At the PBEsol (partly with r²SCAN force constants) + T-matrix and Boltzmann transport level, S at the O position (S(O)) in rhombohedral indium gallium zinc oxide (ZnInGaO4) (space group R3m) (ordered structure, O site coordinated by 1 Ga and 3 Zn, neutral charge state, defect concentration 1×10²⁰ cm⁻³, directionally averaged) (remark: the same calculation in r2SCAN missed its lab check; the real, disordered material conducts heat much less well) shows a LTC at 300 K with the defect modelled solely by its mass difference ΔM of 23.1 W/m-K and a lattice thermal conductivity κL at 300 K including only the force-constant perturbation of the defect of 20.7 W/m-K.

According to r²SCAN + T-matrix and Boltzmann transport, P at the Ge position (P(Ge)) in rutile germania (charge +1, defect conc. 1E20 cm-3, w/o free-carrier scattering) (remark: this method missed its lab check on dopants that give free carriers; the defect's scattering is probably a little low) has an in-plane (⊥ c) lattice thermal conductivity at 300 K of 39.4 W/m-K and a phonon thermal conductivity parallel to the c-axis at T = 300 K of 62.3 W/m-K.